NbWCo8 [P4/m] / WC / net magnetization: 0.92 μ_B/atom
tetragonal In1 Mn2 Rh3 [P4/mmm, No. 123], under uniaxial strain of +0.8% in the [001] direction / EV93 / D(E) averaged from about 0.2 eV below to about 0.2 eV above EF: 0.642 states/eV per atom / spin polarisation near the Fermi level: 71.73 % / max. atomic spin moment ms: 3.536 μB
trigonal ordered WSe1.25Te0.75 [P3m1, No. 156], biaxially strained by -1% in the (0001) plane / r²SCAN+D3(BJ) / volume per atom: 21.9 Å3/atom
monoclinic O6 Pd2 Se1 Te1 [Cm, No. 8], under uniaxial strain of -1% in the [010] direction / rVV10 / me*: 1.00 m_e